Simulation summary

Calculations on LiBi2VO6 (lithium bismuth vanadium oxide) (Cc) (start: HSE06) with G0W0@HSE06 (with r2SCAN's spin-orbit coupling added) yield a smallest direct quasiparticle gap from G0W0 on top of HSE06, including SOC of 4.05 eV and a smallest vertical gap relative to the band gap Eg, both from HSE06-based G₀W₀ with spin-orbit effects included of 0.03 eV.